DFT results

Task: estimate the rev-vdW-DF2 result for the reaction Al(CH3)2Cl* → Al(CH3)Cl* + CH3* on Al-terminated γ-TiAl(110) precovered with 8.8 Cl per nm² (1.37 nm² of surface per periodic cell) (remark: the layer has a lower arrangement that the search missed; the barrier may be far too high, as the path may not begin at the reactant's lowest pose; the saddle has no imaginary mode on a rigid slab; the surface itself rearranges; counts from the reactant's rearranged layer; the top may be too high, as its layer is in a higher form than the reactant's; the search may have missed a lower arrangement of the layer; may include a further rebuilding of the surface; the layer is metastable; the saddle is mainly another motion than the bond's breaking).
Answer: TS Al···C distance (bond cleavage) 2.34 Å, transition-state net Bader charge of the adsorbate -0.90 e and zero-point energy correction to the forward activation energy 0.03 eV

Task: estimate the rev-vdW-DF2 result for the elementary step AlH(CH3)* + * → AlH* + CH3* on Al-terminated NiAl(100).
Answer: TS Al···C distance (bond cleavage) 3.27 Å, absolute value of the transition-state imaginary frequency, frozen slab 64 1/cm and zero-point energy correction to the forward activation energy -0.05 eV

Task: estimate the rev-vdW-DF2 result for the reaction Al(CH3CH(CH2)CH3)3I* + Cu* → Al(CH3CH(CH2)CH3)2I* + Cu(CH3CH(CH2)CH3)* on Al/Cu-terminated θ-CuAl2(101).
Answer: TS Al···C distance (bond cleavage) 2.82 Å, C-Cu bond length in the transition state (forming bond) 2.01 Å, absolute value of the transition-state imaginary frequency, frozen slab 43 1/cm, transition-state net Bader charge of the adsorbate -1.04 e and zero-point energy correction to the forward activation energy 0.00 eV